RPBE ΔSCF on r2SCAN+rVV10 geometries predicts that a surface Al atom (bonded to 6 Ni and 4 Al, and to C of the adsorbate; level with the adsorbate-free surface's top heavy atom; one of 2 alike) beside intact adsorbed CF on bare NiAl(110) surface (surface coverage 1.08 nm⁻²) (remark: its lab check passed, but had no case like this; its calibration, in a metal, may not carry over; at best metastable, as a reacted form is lower) has an Al 2p3/2 core-level binding energy relative to EF (calibrated against one experimental peak) of 72.58 eV.

r2SCAN + a wind-force scattering model gives a single Si self-diffusion hop by the vacancy mechanism in vanadium disilicide (No. 180) (hop length 2.65 Å, hop vector (0.33, -0.35, 0) in units of the lattice vectors a, b, c) (remark: this method missed its lab check; the calculated sign isn't robust; its sign is often wrong in transition metals) a wind effective valence times resistivity, K, with the current parallel to the atomic jump (negative sign for a wind force along the electron flow) of -17 uOhm cm.

transition-state theory on optB88-vdW//r2SCAN+rVV10 predicts that the reaction hexyne → C6H9* + H* (by C-H scission; hexyne = 3-hexyne) on pristine Mo(110) (1.12 nm² slab cell, gas phase at 10 Pa) (remark: r2SCAN+rVV10 missed its lab check on sticking probabilities) has an Arrhenius activation energy referenced to the adsorbed state at 250 °C of 0.42 eV, a base-10 logarithm of the unimolecular rate constant from the adsorbed state in s⁻¹ at 250 °C of 9.1, a base-10 logarithm of the reverse rate coefficient in s⁻¹ at 250 °C of 7.8 and a log10 γ (γ = reaction probability per collision) at 250 °C of 0.0.

ωB97M-V/SMD//B3LYP-D4 with no outer waters predicts that [Cu(C5H7NO4)(H2O)]⁻(aq) (distorted T-shaped, singlet, ligand bound by 1 amine N and 1 carboxyl O; ligand, in any protonation state: L-glutamate) has a Cu charge in Knizia's intrinsic atomic orbital scheme of 0.72 e, an intrinsic atomic orbital charge on the L-glutamate ligand of -1.73 e, an OH2 ligand group charge from intrinsic atomic orbital analysis of 0.02 e and a net atomic charge of the most positive H from IAO population analysis of 0.429 e.

r2SCAN ΔSCF on HSE06 geometries predicts that a Ga atom (bonded to 3 O at 1.78 to 1.95 Å and 1 N at 1.93 Å; bonded to the added N; 4.1 Å into the amorphous InGaZnO4 from the interface) at an O vacancy with added N (charge +2; spin moment 1 μB; 2.6 Å into the amorphous InGaZnO4 from the interface) in a stack of non-crystalline Al2O3 layer over a non-crystalline InGaZnO4 underlayer (remark: atoms' shifts narrowly missed their lab check; one small model of the interface; the mean of any spin-split line; includes a wider rearrangement of the stack; atoms move off their sites) has a ΔEB(Ga 2p) relative to the same atom in the defect-free system of 0.11 eV.

ωB97X-D3(BJ) predicts that gaseous WFCl4⁻ (triplet, anion of: tetrachlorofluorotungsten) has an E_ZPE of 0.186 eV, a smallest harmonic wavenumber of 81 cm-1 and a largest harmonic wavenumber of 657 cm-1.

r2SCAN+rVV10 gives the etch step (*O)2SiF2 + SF4(g) → (*O)SiF3 + *OSF3 (SF4 breaking the Si-O back bond; once the site has reacted with 1 HF) on hydroxylated α-cristobalite SiO2(101) (4.9 OH/nm², single silanols) (supercell cross-section 1.63 nm²) (remark: this method missed its lab check on barriers) a reaction barrier measured from the adsorbed initial state of 1.13 eV, a saddle-point energy relative to the separated-reactant asymptote of 0.59 eV, an Ea,rev of 0.28 eV and an overall Ea (max. rise from any state to a later state) of 1.13 eV.

harmonic transition-state theory on optB88-vdW//rev-vdW-DF2 gives scission of surface-bound CH3N(C)CH into surface-bound CH3NC and CH on Rh(111) (remark: the same calculation in rev-vdW-DF2 missed its lab check on barriers) a log10 of the forward rate constant in s⁻¹ at 200 °C of 6.9, a log10 of the forward rate constant in s⁻¹ at 300 °C of 8.0, a log10 of the forward rate constant in s⁻¹ at 400 °C of 8.8 and a log10 of the reverse rate constant in s⁻¹ at 300 °C, per site at unit coverages of -0.9.

r2SCAN-D4//ωB97X-D3(BJ) predicts that the gas-phase dissociative electron attachment e⁻ + SiMe3(CF3) → SiMe2(CF3)⁻ + CH3 (remark: not checked against measurements) has an Eth (thermochemical, 0 K) of 2.15 eV.

LDA on r2SCAN+rVV10 geometries predicts that a free-standing (010) slab of polar orthorhombic (Pca21) Hf0.5Zr0.5O2 with 6 cation layers (polar axis along c, alternating Hf and Zr planes, 4 H2O adsorbed per 27 Å² surface cell on each side) (remark: not checked against measurements; some molecules are loosely bound and turn easily; sensitive to the arrangement of H) has a magnitude of the vacuum potential step across the slab of 0.01 eV.

PBEsol on r2SCAN+rVV10 geometries predicts that the Ru/o-Hf0.5Zr0.5O2/Ru stack in short circuit ((111)-oriented Pca2_1 film, (0001)-oriented metal) (6 cation planes thick, ordered alloy, hcp Ru strained to fit the film, abrupt single-domain model, polarization counted from cubic fluorite, with La in place of all the outermost cations and 1/2 O removed for each outermost cation at its top interface, at the bottom electrode) (remark: the same calculation in r2SCAN+rVV10 missed its lab check; includes any change in the interface's bonding) has a ΔφBn on switching P from pointing toward the electrode to pointing away from it of -0.19 eV.

r2SCAN meta-GGA predicts that a Zn atom (bonded to 4 O; 3.31 Å from the defect) at an O vacancy (charge 0; the missing O was bonded to 1 In, 1 Ga and 2 Zn; nearest metals Zn at 1.4 Å, Zn at 1.7 Å, In at 2.3 Å, Ga at 2.7 Å and Ga at 3.1 Å) in amorphous InGaZnO4 (cooled at 3 K/ps) (remark: not checked against measurements; a learned potential made the glass; includes a lasting rearrangement of the glass; with the core hole its sign may differ) has an initial-state ΔBE(Zn 1s) vs. the Zn mean in the defect-free film of 0.40 eV and a Zn 1s binding energy shift without final-state effects, relative to the same atom in the absence of the defect of 0.20 eV.

ωB97M-V//ωB97X-D3(BJ) gives gaseous WCl5(SMe) (name: pentachloro(methanethiolato)tungsten) (remark: not checked against measurements) an IP_vert of 9.55 eV and an adiabatic ionization potential with rearrangement of the cation of 8.36 eV.

ωB97X-D3(BJ) gives the gas-phase ligand exchange Rh(CH2CHCHCH2)Cp + AlH3 → RhH(CH2CHCHCH2) + AlH2Cp a reaction entropy change ΔS at 298 K and a pressure of 1 bar of 50.3 J/(mol K) and a ΔZPE_rxn of 2.2 kJ/mol.

harmonic transition-state theory on rev-vdW-DF2 gives the reaction AlH3F* → AlH2F* + H* on Ru(0001) (remark: this method missed its lab check on barriers) a log10 of the forward rate constant in s⁻¹ at 200 °C of 12.9, a log10 of the forward rate constant in s⁻¹ at 300 °C of 13.0, a log10 of the forward rate constant in s⁻¹ at 400 °C of 13.1 and a log10 of the reverse rate constant in s⁻¹ at 300 °C, per site at unit coverages of 12.9.

HSE06 hybrid DFT predicts that Ge_Si in beta-silicon nitride (charge -1, spin 1/2, about Cs symmetry, nucleus: Ge with 4 N at 1.88 to 1.92 Å, part of the defect and with the most spin) (remark: this charge is never the stable one; the isotropic part lacks core polarization) has an isotropic hyperfine coupling A_iso of the ⁷³Ge nucleus of -627 MHz and a uniaxial part (A∥ − A_iso)/2 of the Ge-73 hyperfine tensor of -9.98 MHz.